DFT results

With r2SCAN+rVV10, we obtain for NbO2F (P4/mmm) a wavenumber of the softest optical phonon of -276 cm⁻¹ and a highest zone-centre vibrational frequency including the LO shift of 941 cm⁻¹.
Calculations on CsC2O2 (C2/m) with r2SCAN+rVV10 yield a wavenumber of the softest optical phonon of 60 cm⁻¹, a highest zone-centre vibrational frequency including the LO shift of 1788 cm⁻¹, a total hyperbolic bandwidth of 203 cm⁻¹ and a lowest IR-active phonon frequency of 92 cm⁻¹.